Relaxed structures from a DFT study of an adatom of In on free-standing monolayer 1T-SnS2

They can include metastable forms and reference structures, such as a clean host or a free molecule. Learned potentials proposed many of the starting structures, and made any amorphous part.

A slab (InS72Sn36, charge +2, net moment 1 μB), relaxed in r2SCAN+rVV10:
109
Lattice="21.931 0 0 -10.9655 18.9928 0 0 0 19" pbc="T T F"
S 7.325 4.221 7.237
S 10.951 4.221 7.237
S 3.717 4.254 7.181
S 14.559 4.255 7.18
S 5.492 7.396 7.237
S 9.138 7.385 7.236
S 12.785 7.396 7.237
S 7.305 10.537 7.239
S 10.972 10.537 7.239
S 9.138 13.642 7.185
S 9.138 1.05 7.265
S 1.803 1.073 7.283
S 5.479 1.051 7.261
S 12.798 1.051 7.26
S 16.475 1.073 7.283
S 20.104 1.052 7.34
S 0.006 4.186 7.281
S 18.271 4.186 7.28
S -1.827 7.364 7.279
S 1.824 7.382 7.26
S 16.452 7.382 7.258
S -3.651 10.546 7.282
S -0.003 10.546 7.283
S 3.653 10.552 7.266
S 14.624 10.552 7.265
S -5.484 13.721 7.284
S -1.827 13.716 7.29
S 1.83 13.721 7.284
S 5.484 13.72 7.263
S 12.793 13.719 7.263
S -7.328 16.891 7.283
S -3.66 16.879 7.284
S 0.006 16.879 7.284
S 3.675 16.891 7.283
S 7.343 16.892 7.287
S 10.935 16.891 7.287
Sn 1.962 3.242 8.61
Sn 16.313 3.242 8.609
Sn 9.138 15.668 8.614
Sn -1.828 3.202 8.729
Sn 5.526 3.17 8.703
Sn 9.138 3.165 8.72
Sn 12.75 3.17 8.702
Sn 7.32 6.335 8.708
Sn 10.957 6.335 8.707
Sn -3.667 6.354 8.738
Sn 0.012 6.355 8.74
Sn 3.683 6.363 8.702
Sn 14.594 6.363 8.702
Sn -5.483 9.505 8.737
Sn 1.829 9.505 8.738
Sn 5.484 9.494 8.72
Sn 9.138 9.484 8.708
Sn 12.793 9.494 8.72
Sn 7.294 12.619 8.706
Sn 10.982 12.619 8.706
Sn -7.301 12.653 8.739
Sn 3.647 12.653 8.739
Sn -9.121 15.802 8.744
Sn 5.467 15.802 8.744
Sn -10.931 18.972 8.733
Sn -7.281 18.989 8.742
Sn -3.645 18.987 8.739
Sn -0.009 18.987 8.738
Sn 3.628 18.989 8.741
Sn 7.278 18.972 8.733
Sn -1.827 9.503 8.751
Sn -3.652 12.661 8.755
Sn -0.002 12.661 8.756
Sn -5.474 15.82 8.754
Sn -1.827 15.822 8.757
Sn 1.82 15.821 8.754
S 3.639 2.137 10.162
S 7.308 2.112 10.195
S 10.969 2.112 10.194
S 14.638 2.137 10.161
S 1.844 5.246 10.161
S 16.433 5.245 10.16
S -1.828 5.257 10.204
S 5.48 5.273 10.167
S 9.139 5.275 10.18
S 12.797 5.272 10.166
S -3.658 8.43 10.213
S 0.004 8.43 10.214
S 3.657 8.435 10.195
S 7.312 8.438 10.181
S 10.965 8.438 10.18
S 14.62 8.435 10.194
S -5.485 11.602 10.215
S -1.827 11.6 10.224
S 1.831 11.602 10.215
S 5.487 11.605 10.196
S 9.138 11.607 10.169
S 12.79 11.604 10.196
S -7.319 14.771 10.217
S -3.658 14.772 10.225
S 0.004 14.772 10.226
S 3.665 14.771 10.217
S 7.343 14.771 10.166
S 10.933 14.771 10.166
S -9.152 17.945 10.208
S -5.488 17.943 10.216
S -1.827 17.94 10.215
S 1.834 17.943 10.215
S 5.499 17.946 10.208
S -0.017 2.101 10.272
S 18.295 2.1 10.273
S 9.139 17.961 10.278
In 20.104 1.062 11.82

A slab (InS72Sn36, charge +2, net moment 1 μB), relaxed in r2SCAN+rVV10:
109
Lattice="21.931 0 0 -10.9655 18.9928 0 0 0 19" pbc="T T F"
S 1.882 1.085 7.207
S 5.519 1.081 7.236
S 16.412 1.08 7.22
S 20.053 1.084 7.197
S 3.697 4.24 7.234
S 18.235 4.24 7.217
S 0.002 10.545 7.245
S -1.834 13.722 7.248
S 1.836 13.721 7.248
S 9.143 13.672 7.235
S 12.789 13.673 7.237
S 10.967 16.82 7.207
S 9.144 1.064 7.268
S 12.784 1.064 7.26
S 0.003 4.166 7.292
S 7.335 4.235 7.266
S 10.963 4.228 7.278
S 14.593 4.236 7.253
S -1.823 7.368 7.255
S 1.828 7.367 7.262
S 5.496 7.389 7.269
S 9.143 7.384 7.283
S 12.786 7.385 7.277
S 16.436 7.391 7.257
S 3.664 10.548 7.258
S 7.315 10.541 7.27
S 10.965 10.524 7.266
S 14.615 10.543 7.266
S -3.662 10.55 7.252
S -5.5 13.731 7.267
S 5.5 13.728 7.266
S -7.358 16.91 7.305
S -3.675 16.891 7.268
S -0.001 16.89 7.255
S 3.675 16.889 7.26
S 7.36 16.908 7.296
Sn -0.001 0 8.447
Sn 7.344 0.002 8.732
Sn 10.966 0 8.731
Sn 14.588 0.003 8.72
Sn 3.746 0.051 8.684
Sn 18.185 0.051 8.67
Sn 1.916 3.219 8.679
Sn 5.535 3.196 8.72
Sn 9.153 3.172 8.748
Sn 12.778 3.172 8.74
Sn 16.395 3.197 8.701
Sn 20.013 3.221 8.666
Sn 7.324 6.341 8.75
Sn 14.608 6.342 8.738
Sn -3.674 6.36 8.715
Sn 0 6.351 8.737
Sn 3.674 6.359 8.73
Sn -5.482 9.497 8.727
Sn -1.826 9.504 8.712
Sn 1.827 9.504 8.718
Sn 5.483 9.497 8.736
Sn 9.136 9.48 8.75
Sn 12.796 9.48 8.747
Sn -7.295 12.632 8.732
Sn 7.296 12.632 8.732
Sn 10.966 12.601 8.72
Sn -3.648 12.659 8.719
Sn 0 12.662 8.71
Sn 3.649 12.659 8.72
Sn 9.136 15.724 8.681
Sn 12.795 15.723 8.684
Sn -5.465 15.817 8.749
Sn -1.821 15.823 8.72
Sn 1.822 15.823 8.717
Sn 5.466 15.818 8.743
Sn 10.966 6.331 8.758
S -0.003 2.048 10.138
S -9.195 17.972 10.146
S 9.193 17.973 10.14
S 3.651 2.11 10.172
S 7.306 2.107 10.203
S 10.968 2.102 10.211
S 14.629 2.108 10.189
S 18.278 2.111 10.156
S -1.834 5.254 10.178
S 1.83 5.256 10.188
S 5.476 5.274 10.203
S 9.136 5.274 10.222
S 12.8 5.273 10.216
S 16.456 5.272 10.187
S -3.646 8.443 10.19
S -0.001 8.442 10.192
S 3.646 8.445 10.2
S 7.303 8.446 10.218
S 10.967 8.445 10.222
S 14.631 8.444 10.21
S -5.473 11.61 10.198
S -1.824 11.607 10.182
S 1.824 11.609 10.184
S 5.475 11.613 10.202
S 9.137 11.613 10.204
S 12.795 11.612 10.203
S -7.331 14.779 10.195
S -3.652 14.77 10.199
S 0.001 14.769 10.184
S 3.654 14.773 10.196
S 7.331 14.781 10.191
S 10.965 14.777 10.173
S -1.826 17.929 10.2
S 1.831 17.93 10.194
S -5.498 17.953 10.195
S 5.5 17.956 10.183
In -0.003 0.005 11.803

A slab (InS72Sn36, net moment 1 μB), relaxed in r2SCAN+rVV10:
109
Lattice="21.931 0 0 -10.9655 18.9928 0 0 0 19" pbc="T T F"
S 9.136 1.043 7.04
S 1.834 1.053 7.026
S 5.486 1.054 7.041
S 12.789 1.052 7.032
S 16.443 1.05 7.016
S 20.105 1.055 7.016
S 0.002 4.227 7.023
S 3.685 4.238 7.014
S 7.307 4.222 7.025
S 10.964 4.221 7.017
S 14.589 4.238 6.998
S 18.278 4.227 7.015
S -1.825 7.376 7.041
S 1.829 7.391 7.04
S 5.482 7.385 7.026
S 9.135 7.386 7.015
S 12.79 7.385 7.013
S 16.449 7.391 7.027
S -3.657 10.559 7.048
S 3.644 10.558 7.042
S 7.31 10.552 7.022
S 10.962 10.553 7.016
S 14.631 10.56 7.031
S 5.479 13.715 7.037
S 9.137 13.683 7.006
S 12.796 13.717 7.033
S -7.319 16.89 7.047
S 3.664 16.887 7.043
S 7.305 16.879 7.02
S 10.971 16.88 7.022
S 0.005 10.558 7.053
S -5.479 13.713 7.05
S -1.827 13.718 7.059
S 1.825 13.711 7.053
S -3.648 16.884 7.055
S -0.008 16.883 7.053
Sn -1.828 3.188 8.444
Sn -10.946 18.982 8.448
Sn 7.291 18.982 8.443
Sn 3.668 0 8.51
Sn 7.314 -0.001 8.515
Sn 10.961 -0.001 8.51
Sn 14.607 0 8.5
Sn 1.876 3.194 8.466
Sn 5.499 3.169 8.498
Sn 9.138 3.166 8.496
Sn 12.777 3.168 8.485
Sn 16.399 3.194 8.451
Sn -3.661 6.342 8.497
Sn 0.006 6.343 8.506
Sn 3.665 6.344 8.498
Sn 7.314 6.333 8.488
Sn 10.962 6.333 8.481
Sn 14.61 6.344 8.482
Sn -5.484 9.501 8.503
Sn -1.828 9.5 8.517
Sn 1.828 9.501 8.514
Sn 5.483 9.496 8.499
Sn 9.138 9.492 8.484
Sn 12.793 9.496 8.488
Sn 7.304 12.647 8.492
Sn 10.971 12.647 8.489
Sn -7.307 12.66 8.507
Sn -3.654 12.663 8.522
Sn -0.001 12.663 8.525
Sn 3.652 12.66 8.513
Sn -9.131 15.817 8.505
Sn -5.48 15.826 8.521
Sn -1.828 15.827 8.526
Sn 1.825 15.826 8.52
Sn 5.476 15.817 8.504
Sn 9.138 15.77 8.46
S 18.302 2.095 9.95
S 12.792 5.278 9.947
S 16.441 5.281 9.95
S -0.031 2.094 9.956
S 3.662 2.113 9.965
S 7.305 2.113 9.973
S 10.974 2.114 9.967
S 14.614 2.115 9.952
S -1.831 5.255 9.954
S 1.832 5.281 9.964
S 5.486 5.278 9.96
S 9.14 5.287 9.956
S -3.667 8.43 9.976
S 0.007 8.432 9.983
S 3.653 8.436 9.974
S 7.321 8.437 9.958
S 10.958 8.436 9.951
S 14.622 8.434 9.96
S -5.487 11.604 9.979
S -1.829 11.61 9.991
S 1.83 11.606 9.987
S 5.488 11.612 9.971
S 9.139 11.604 9.953
S 12.788 11.61 9.964
S -7.325 14.768 9.981
S -3.652 14.769 9.992
S -0.004 14.771 9.993
S 3.669 14.771 9.983
S 7.309 14.765 9.959
S 10.966 14.763 9.958
S -9.158 17.948 9.96
S -1.826 17.942 9.986
S 5.501 17.95 9.955
S -5.487 17.95 9.986
S 1.833 17.953 9.981
S 9.136 17.971 9.954
In 20.095 1.054 12.002

A slab (InS72Sn36, net moment 1 μB), relaxed in r2SCAN+rVV10:
109
Lattice="21.931 0 0 -10.9655 18.9928 0 0 0 19" pbc="T T F"
S 1.838 1.054 7.015
S 5.491 1.059 7.044
S 12.788 1.057 7.046
S 16.44 1.053 7.017
S 20.104 1.055 7.005
S 0.004 4.23 7.014
S 3.694 4.243 7.018
S 7.314 4.228 7.049
S 10.964 4.227 7.049
S 14.585 4.241 7.017
S 18.274 4.229 7.013
S -1.826 7.377 7.039
S 1.835 7.392 7.043
S 5.491 7.386 7.049
S 12.787 7.385 7.046
S 16.444 7.391 7.039
S 7.315 10.548 7.05
S 10.961 10.547 7.046
S -3.66 10.558 7.05
S 14.627 10.556 7.048
S 5.482 13.711 7.047
S 9.138 13.676 7.018
S 12.795 13.711 7.04
S -7.318 16.889 7.041
S 3.665 16.888 7.047
S 7.304 16.876 7.018
S 10.972 16.876 7.015
S 9.14 1.049 7.055
S 9.139 7.387 7.053
S 0.009 10.558 7.053
S 3.651 10.556 7.055
S -5.48 13.71 7.05
S -1.825 13.719 7.057
S 1.829 13.71 7.057
S -3.645 16.887 7.054
S -0.005 16.887 7.057
Sn -1.827 3.189 8.433
Sn -10.945 18.982 8.434
Sn 7.292 18.982 8.436
Sn 3.669 0 8.502
Sn 7.315 -0.001 8.52
Sn 10.963 -0.001 8.522
Sn 14.609 0 8.507
Sn 1.878 3.195 8.457
Sn 5.5 3.169 8.509
Sn 9.139 3.167 8.523
Sn 12.779 3.169 8.509
Sn 16.4 3.195 8.457
Sn -3.66 6.343 8.499
Sn 0.007 6.343 8.501
Sn 3.667 6.344 8.509
Sn 7.315 6.334 8.522
Sn 10.963 6.334 8.52
Sn 14.612 6.344 8.505
Sn -5.482 9.501 8.514
Sn -1.826 9.5 8.515
Sn 1.829 9.501 8.519
Sn 5.484 9.497 8.523
Sn 9.139 9.493 8.521
Sn 12.794 9.497 8.518
Sn 7.306 12.648 8.511
Sn 10.972 12.648 8.507
Sn -7.306 12.66 8.514
Sn -3.653 12.663 8.521
Sn 0 12.663 8.525
Sn 3.653 12.66 8.523
Sn -9.13 15.817 8.501
Sn -5.479 15.826 8.516
Sn -1.826 15.827 8.525
Sn 1.826 15.826 8.523
Sn 5.477 15.817 8.507
Sn 9.139 15.771 8.459
S -0.03 2.093 9.944
S 18.308 2.094 9.944
S -1.827 5.252 9.949
S 9.14 17.974 9.945
S 3.657 2.11 9.963
S 7.302 2.108 9.988
S 10.977 2.108 9.989
S 14.621 2.112 9.964
S 1.829 5.278 9.962
S 5.48 5.274 9.979
S 9.14 5.284 9.991
S 12.799 5.275 9.977
S 16.449 5.279 9.96
S -3.661 8.43 9.979
S 0.007 8.429 9.982
S 3.648 8.435 9.987
S 7.318 8.439 9.991
S 10.962 8.439 9.988
S 14.63 8.436 9.982
S -5.482 11.607 9.985
S -1.828 11.611 9.989
S 1.828 11.607 9.991
S 5.486 11.617 9.989
S 9.14 11.612 9.979
S 12.793 11.617 9.983
S -7.323 14.772 9.981
S -3.651 14.77 9.99
S -0.004 14.77 9.993
S 3.67 14.773 9.988
S 7.312 14.772 9.965
S 10.969 14.771 9.962
S -5.489 17.949 9.983
S -1.827 17.938 9.991
S -9.158 17.95 9.95
S 1.836 17.95 9.988
S 5.506 17.952 9.955
In 20.104 1.056 11.995

A slab (InS72Sn36, charge +1), relaxed in r2SCAN+rVV10:
109
Lattice="21.931 0 0 -10.9655 18.9928 0 0 0 19" pbc="T T F"
S 1.835 1.068 7.002
S 5.485 1.059 7.022
S 9.134 1.061 7.02
S 12.788 1.062 6.999
S 16.448 1.071 6.979
S 20.11 1.053 6.978
S 0.02 4.212 6.985
S 3.686 4.232 6.989
S 7.318 4.224 7.022
S 10.956 4.228 7.016
S 14.593 4.238 6.978
S 18.263 4.215 6.98
S -1.827 7.378 6.99
S 1.837 7.383 6.993
S 5.495 7.387 7.01
S 9.14 7.386 7.025
S 12.784 7.393 7.017
S 16.441 7.389 7
S 0.001 10.55 6.992
S 3.663 10.548 6.996
S 7.317 10.542 7.01
S 10.968 10.545 7.022
S -3.66 10.552 7.003
S 14.615 10.554 7.021
S -5.489 13.722 7.02
S -1.832 13.721 7.003
S 1.831 13.719 6.991
S 5.491 13.713 6.992
S 9.145 13.687 6.989
S 12.793 13.716 7.022
S -7.316 16.887 7.024
S -3.661 16.888 7.02
S -0.002 16.888 7.002
S 3.663 16.888 6.989
S 7.329 16.872 6.984
S 10.96 16.872 7.002
Sn -1.826 3.186 8.404
Sn 1.88 3.195 8.433
Sn 16.399 3.195 8.416
Sn 9.139 15.769 8.431
Sn -10.946 18.983 8.42
Sn 7.294 18.983 8.403
Sn 3.671 0 8.485
Sn 7.316 -0.001 8.49
Sn 10.962 -0.001 8.473
Sn 14.607 0 8.452
Sn 5.502 3.17 8.484
Sn 9.139 3.167 8.492
Sn 12.777 3.17 8.467
Sn -3.66 6.345 8.454
Sn 0.008 6.345 8.453
Sn 3.669 6.345 8.467
Sn 7.316 6.334 8.491
Sn 10.963 6.334 8.492
Sn 14.61 6.345 8.468
Sn -5.483 9.502 8.475
Sn -1.826 9.502 8.458
Sn 1.83 9.502 8.457
Sn 5.485 9.496 8.475
Sn 9.139 9.492 8.491
Sn 12.793 9.496 8.492
Sn 7.307 12.645 8.466
Sn 10.972 12.645 8.483
Sn -7.306 12.659 8.49
Sn -3.653 12.663 8.475
Sn 0 12.663 8.459
Sn 3.653 12.659 8.456
Sn -9.129 15.816 8.486
Sn -5.477 15.825 8.49
Sn -1.826 15.827 8.475
Sn 1.824 15.825 8.457
Sn 5.476 15.816 8.451
S -0.021 2.104 9.918
S 3.642 2.12 9.938
S 10.975 2.106 9.947
S 14.637 2.113 9.914
S 18.294 2.101 9.907
S -1.827 5.254 9.906
S 1.823 5.268 9.921
S 5.476 5.278 9.947
S 12.803 5.271 9.942
S 16.454 5.262 9.915
S -3.647 8.434 9.93
S 0 8.437 9.924
S 3.649 8.444 9.935
S 14.63 8.438 9.948
S -5.475 11.605 9.948
S -1.821 11.603 9.931
S 1.828 11.608 9.924
S 5.478 11.613 9.934
S 9.134 11.614 9.947
S -3.649 14.77 9.948
S 0.007 14.771 9.93
S 3.66 14.776 9.922
S 7.316 14.782 9.919
S 10.951 14.782 9.937
S -1.821 17.934 9.947
S 1.839 17.937 9.929
S 5.503 17.949 9.905
S -9.161 17.953 9.934
S 9.134 17.961 9.918
S 7.31 2.109 9.958
S 9.139 5.275 9.96
S 7.306 8.446 9.954
S 10.968 8.442 9.96
S 12.795 11.61 9.959
S -7.312 14.776 9.958
S -5.486 17.94 9.958
In 20.097 1.059 12.022

A slab (InS72Sn36, charge +1), relaxed in r2SCAN+rVV10:
109
Lattice="21.931 0 0 -10.9655 18.9928 0 0 0 19" pbc="T T F"
S 20.082 1.068 6.94
S 1.862 1.068 6.96
S 5.503 1.068 7.004
S 9.138 1.062 7.022
S 12.783 1.062 7.002
S 16.429 1.067 6.966
S 0.007 4.204 6.994
S 3.681 4.228 6.994
S 7.323 4.228 7.023
S 10.96 4.227 7.024
S 14.603 4.231 6.996
S 18.257 4.232 6.966
S -1.827 7.383 6.991
S 1.834 7.38 6.999
S 5.494 7.386 7.017
S 9.141 7.385 7.031
S 12.786 7.388 7.024
S 16.438 7.393 7.002
S 3.663 10.548 7.003
S 7.317 10.543 7.017
S 10.966 10.537 7.021
S 14.616 10.549 7.021
S -3.661 10.555 7.007
S 0.001 10.551 6.997
S -5.49 13.723 7.022
S -1.833 13.722 7.009
S 1.829 13.718 6.997
S 5.492 13.716 6.999
S 9.145 13.692 6.993
S 12.793 13.694 7.003
S 10.972 16.847 6.96
S -7.321 16.89 7.024
S -3.663 16.888 7.022
S -0.005 16.887 7.008
S 3.659 16.885 6.991
S 7.329 16.887 6.994
Sn 0.001 0 8.307
Sn 3.693 0.019 8.448
Sn 18.239 0.019 8.412
Sn 1.863 3.188 8.433
Sn 16.426 3.179 8.44
Sn 20.07 3.189 8.413
Sn 9.137 15.786 8.432
Sn 12.796 15.785 8.448
Sn 7.325 0.002 8.488
Sn 10.966 0.001 8.479
Sn 14.607 0.002 8.452
Sn 5.506 3.18 8.477
Sn 9.145 3.169 8.496
Sn 12.787 3.169 8.477
Sn -3.662 6.343 8.452
Sn 0.001 6.341 8.457
Sn 3.664 6.343 8.472
Sn 7.317 6.336 8.496
Sn 10.966 6.331 8.501
Sn 14.616 6.336 8.477
Sn -5.482 9.497 8.478
Sn -1.827 9.5 8.462
Sn 1.828 9.5 8.463
Sn 5.484 9.497 8.48
Sn 9.138 9.49 8.496
Sn 12.795 9.489 8.495
Sn -7.303 12.649 8.487
Sn 7.305 12.649 8.471
Sn 10.966 12.635 8.476
Sn -3.651 12.661 8.479
Sn 0.001 12.662 8.465
Sn 3.653 12.661 8.463
Sn -5.473 15.823 8.492
Sn -1.824 15.826 8.48
Sn 1.825 15.826 8.462
Sn 5.475 15.823 8.457
S -0.005 2.071 9.878
S 3.641 2.108 9.924
S 14.633 2.107 9.923
S 18.286 2.105 9.892
S -1.827 5.259 9.909
S 1.822 5.262 9.923
S 16.458 5.268 9.923
S -3.647 8.435 9.932
S 0 8.437 9.928
S 3.648 8.442 9.94
S -1.822 11.604 9.936
S 1.828 11.607 9.931
S 5.479 11.614 9.94
S 9.136 11.616 9.949
S -7.325 14.781 9.946
S 0.006 14.77 9.936
S 3.66 14.776 9.928
S 7.32 14.785 9.923
S 10.962 14.787 9.923
S -5.497 17.946 9.946
S 1.838 17.935 9.933
S 5.499 17.947 9.909
S -9.178 17.961 9.894
S 9.17 17.963 9.877
S 7.306 2.109 9.956
S 10.973 2.106 9.953
S 5.474 5.275 9.95
S 9.137 5.275 9.966
S 12.802 5.272 9.953
S 7.304 8.446 9.96
S 10.967 8.444 9.966
S 14.629 8.439 9.952
S -5.478 11.607 9.951
S 12.792 11.612 9.955
S -3.653 14.772 9.952
S -1.825 17.934 9.952
In 21.924 0 12.06

A slab (InS72Sn36, charge +2, net moment 1 μB), relaxed in HSE06:
109
Lattice="21.9573 0 0 -10.9787 19.0156 0 0 0 19" pbc="T T F"
S 5.478 1.054 7.243
S 9.149 1.053 7.233
S 12.82 1.055 7.242
S 7.332 4.226 7.202
S 10.967 4.226 7.202
S 3.721 4.262 7.162
S 14.578 4.262 7.163
S 1.821 7.387 7.242
S 5.495 7.407 7.201
S 9.149 7.396 7.192
S 12.804 7.407 7.202
S 16.478 7.388 7.242
S 3.655 10.568 7.23
S 7.312 10.556 7.199
S 10.986 10.556 7.2
S 14.644 10.568 7.232
S 5.492 13.748 7.239
S 9.149 13.665 7.159
S 12.806 13.748 7.24
S 1.79 1.078 7.304
S 16.508 1.079 7.303
S -0.003 4.182 7.305
S 18.301 4.183 7.304
S -1.829 7.366 7.272
S -3.654 10.559 7.252
S -0.005 10.559 7.251
S -5.492 13.743 7.252
S -1.83 13.736 7.254
S 1.833 13.743 7.251
S -7.344 16.92 7.272
S -3.667 16.904 7.253
S 0.008 16.904 7.252
S 3.686 16.92 7.271
S 7.357 16.93 7.301
S 10.942 16.93 7.302
S 20.128 1.059 7.377
Sn 1.976 3.255 8.591
Sn 16.324 3.255 8.593
Sn 9.149 9.498 8.649
Sn 9.149 15.681 8.588
Sn 3.688 0.001 8.724
Sn 14.611 0 8.721
Sn 5.537 3.179 8.664
Sn 9.149 3.173 8.668
Sn 12.761 3.179 8.664
Sn 7.33 6.346 8.651
Sn 10.969 6.347 8.651
Sn -3.672 6.365 8.722
Sn 0.013 6.365 8.723
Sn 3.69 6.378 8.663
Sn 14.608 6.377 8.664
Sn -5.49 9.52 8.692
Sn -1.829 9.519 8.71
Sn 1.831 9.52 8.69
Sn 5.491 9.509 8.666
Sn 12.807 9.509 8.667
Sn 7.302 12.634 8.66
Sn 10.996 12.634 8.661
Sn -7.31 12.672 8.691
Sn -3.656 12.681 8.705
Sn -0.003 12.68 8.704
Sn 3.651 12.672 8.689
Sn -9.133 15.825 8.721
Sn -5.481 15.843 8.711
Sn -1.83 15.845 8.705
Sn 1.822 15.843 8.71
Sn 5.474 15.824 8.72
Sn -3.649 19.013 8.693
Sn -0.01 19.013 8.692
Sn -1.83 3.203 8.76
Sn -10.951 19.001 8.758
Sn 7.291 19.002 8.758
S 3.653 2.149 10.124
S 7.323 2.119 10.134
S 10.976 2.119 10.133
S 14.645 2.148 10.124
S 1.857 5.261 10.123
S 5.495 5.287 10.105
S 9.149 5.288 10.109
S 12.804 5.287 10.106
S 16.442 5.262 10.124
S 3.666 8.454 10.131
S 7.323 8.452 10.107
S 10.975 8.452 10.108
S 14.633 8.454 10.133
S 1.833 11.621 10.149
S 5.492 11.618 10.13
S 9.149 11.617 10.102
S 12.806 11.618 10.131
S 7.353 14.78 10.12
S 10.945 14.78 10.12
S -1.83 5.282 10.187
S -3.665 8.454 10.163
S 0.007 8.454 10.163
S -5.491 11.621 10.15
S -1.829 11.622 10.159
S -7.322 14.786 10.163
S -3.66 14.792 10.16
S 0.001 14.792 10.159
S 3.662 14.786 10.161
S -9.152 17.962 10.186
S -5.486 17.966 10.165
S -1.829 17.963 10.151
S 1.827 17.965 10.163
S 5.492 17.961 10.185
S -0.026 2.099 10.291
S 18.322 2.1 10.29
S 9.148 17.99 10.289
In 20.127 1.057 11.841

A slab (InS72Sn36, charge +2, net moment 1 μB), relaxed in HSE06:
109
Lattice="21.9573 0 0 -10.9787 19.0156 0 0 0 19" pbc="T T F"
S 1.881 1.087 7.209
S 5.525 1.076 7.225
S 16.432 1.076 7.23
S 20.075 1.088 7.212
S 3.693 4.248 7.227
S 7.341 4.238 7.231
S 10.979 4.226 7.24
S 14.618 4.238 7.236
S 18.263 4.248 7.231
S 9.15 7.394 7.239
S 12.808 7.394 7.24
S 10.979 10.539 7.23
S 9.147 13.694 7.225
S 12.81 13.692 7.223
S 10.978 16.844 7.208
S 9.157 1.052 7.257
S 12.802 1.053 7.26
S -0.001 4.171 7.316
S -1.821 7.382 7.292
S 1.82 7.383 7.291
S 5.489 7.403 7.257
S 16.468 7.402 7.26
S -3.654 10.566 7.288
S 0 10.561 7.299
S 3.654 10.567 7.287
S 7.312 10.56 7.256
S 14.646 10.559 7.256
S -5.494 13.747 7.286
S -1.831 13.734 7.298
S 1.832 13.735 7.299
S 5.495 13.748 7.289
S -7.366 16.931 7.31
S -3.674 16.901 7.287
S 0.001 16.898 7.287
S 3.675 16.901 7.291
S 7.366 16.931 7.314
Sn 0.001 0 8.442
Sn 7.354 0.003 8.714
Sn 10.979 0 8.722
Sn 14.603 0.003 8.719
Sn 3.752 0.053 8.666
Sn 18.205 0.053 8.671
Sn 1.922 3.223 8.67
Sn 5.545 3.201 8.679
Sn 9.165 3.176 8.698
Sn 12.792 3.176 8.701
Sn 16.412 3.202 8.685
Sn 20.035 3.223 8.672
Sn 7.333 6.349 8.697
Sn 10.979 6.338 8.696
Sn 14.624 6.35 8.701
Sn 3.679 6.367 8.716
Sn 18.278 6.368 8.721
Sn -5.489 9.508 8.722
Sn -1.829 9.516 8.747
Sn 1.829 9.516 8.746
Sn 5.489 9.508 8.72
Sn 9.146 9.49 8.696
Sn 12.811 9.49 8.697
Sn 7.304 12.646 8.714
Sn 10.979 12.613 8.677
Sn 14.654 12.646 8.713
Sn -3.652 12.674 8.744
Sn 3.652 12.674 8.745
Sn 9.149 15.74 8.668
Sn 12.809 15.74 8.664
Sn -5.472 15.836 8.75
Sn -1.823 15.842 8.744
Sn 1.823 15.842 8.746
Sn 0 6.359 8.757
Sn 0 12.677 8.754
Sn 5.472 15.837 8.755
S 0.001 2.038 10.126
S 3.666 2.115 10.134
S 18.293 2.116 10.139
S 9.149 5.283 10.149
S 10.978 8.451 10.148
S 9.155 11.619 10.149
S 12.802 11.619 10.149
S 10.98 14.783 10.132
S -9.212 17.995 10.122
S 9.214 17.995 10.125
S 7.318 2.119 10.15
S 10.978 2.117 10.162
S 14.639 2.119 10.155
S -1.84 5.256 10.173
S 1.842 5.255 10.171
S 5.495 5.278 10.151
S 12.807 5.283 10.151
S 16.462 5.279 10.156
S -3.663 8.449 10.187
S 0 8.446 10.206
S 3.664 8.447 10.185
S 7.323 8.45 10.16
S 14.634 8.45 10.162
S -5.495 11.621 10.184
S -1.832 11.62 10.203
S 1.832 11.62 10.203
S 5.495 11.62 10.183
S -7.348 14.794 10.165
S -3.665 14.793 10.202
S 0 14.792 10.203
S 3.665 14.792 10.204
S 7.349 14.793 10.169
S -5.507 17.982 10.166
S -1.833 17.964 10.184
S 1.831 17.964 10.186
S 5.507 17.982 10.171
In -10.975 19.013 11.792
